First-principles data

a-In–Ga–Zn–O with cation ratio In:Ga:Zn = 1:1:2, Zn atom (bonded to 4 O at 1.92 to 2.15 Å), defect-free, quenched sample 5
functional: r2SCAN with semicore states
remark: such values missed their lab check; a learned potential made the glass
⁶⁷Zn quadrupolar coupling constant C_Q: -23.0 MHz

InGaZnO4 (amorphous, quench rate = 270 K/ps), Zn atom (bonded to 4 O; 2.85 Å from the defect) at an O vacancy (charge 0; the missing O was bonded to 2 In and 1 Zn; nearest metals Zn at 1.7 Å, In at 1.9 Å, In at 2.4 Å, Zn at 2.9 Å and Zn at 3.1 Å)
functional: r²SCAN
remark: such values missed their lab check; a learned potential made the glass
⁶⁷Zn quadrupolar coupling constant C_Q: 27.6 MHz
asymmetry parameter of the nuclear quadrupole interaction: 0.86

a-In–Ga–Zn–O with cation ratio In:Ga:Zn = 1:1:4, Zn atom (bonded to 4 O; 3.23 Å from the defect) at an O vacancy holding two H (charge 0; as two H on metals; the missing O was bonded to 2 Ga and 1 Zn; nearest metals Zn at 1.9 Å, Ga at 1.9 Å, Ga at 2.1 Å, Ga at 3.0 Å and Ga at 3.1 Å)
functional: LAK on r2SCAN geometries
remark: such values missed their lab check; a learned potential made the glass; includes a lasting rearrangement of the glass
⁶⁷Zn quadrupolar coupling constant C_Q: 26.8 MHz

a-In–Ga–Zn–O with cation ratio In:Ga:Zn = 1:3:6, Zn atom (bonded to 5 O; to 4 O without the defect; 2.52 Å from the defect) at interstitial H (charge -1; as a hydroxyl; nearest metals Ga at 2.3 Å, Zn at 2.4 Å, Zn at 2.5 Å, Zn at 2.6 Å and Zn at 2.6 Å)
functional: LAK on r2SCAN geometries
remark: such values missed their lab check; a learned potential made the glass; metals trap two of the electrons, and in HSE06 such forms are almost never as stable as charge +1; includes a lasting rearrangement of the glass
⁶⁷Zn quadrupolar coupling constant C_Q: 13.0 MHz

amorphous In-Zn oxide (In:Zn = 1:3), Zn atom (bonded to 4 O; 2.77 Å from the defect) at interstitial H (charge -1; as a hydroxyl; nearest metals Zn at 2.3 Å, Zn at 2.4 Å, In at 2.7 Å, Zn at 2.7 Å and Zn at 2.8 Å)
functional: r²SCAN
remark: such values missed their lab check; a learned potential made the glass; it may ionize in a larger cell; metals trap two of the electrons, and in HSE06 such forms are almost never as stable as charge +1
⁶⁷Zn quadrupolar coupling constant C_Q: 26.9 MHz
asymmetry parameter of the nuclear quadrupole interaction: 0.61

indium zinc oxide (amorphous, 1 In per 5 Zn), Zn atom (bonded to 4 O; 3.56 Å from the defect) at an O vacancy (charge +2; the missing O was bonded to 4 Zn; nearest metals Zn at 1.9 Å, Zn at 2.3 Å, Zn at 2.3 Å, Zn at 2.6 Å and Zn at 3.1 Å)
functional: LAK on r2SCAN geometries
remark: such values missed their lab check; a learned potential made the glass
⁶⁷Zn quadrupolar coupling constant C_Q: -16.8 MHz

a-In–Ga–Zn–O with cation ratio In:Ga:Zn = 3:1:2, Zn atom (bonded to 4 O at 1.90 to 2.00 Å), defect-free, quenched sample 1
functional: LAK on r2SCAN geometries
remark: such values missed their lab check; a learned potential made the glass
⁶⁷Zn quadrupolar coupling constant C_Q: -20.4 MHz

a-In–Ga–Zn–O with cation ratio In:Ga:Zn = 2:1:2, Zn atom (bonded to 4 O at 1.87 to 2.13 Å), defect-free, quenched sample 2
functional: r2SCAN with semicore states
remark: such values missed their lab check; a learned potential made the glass
⁶⁷Zn quadrupolar coupling constant C_Q: -30.8 MHz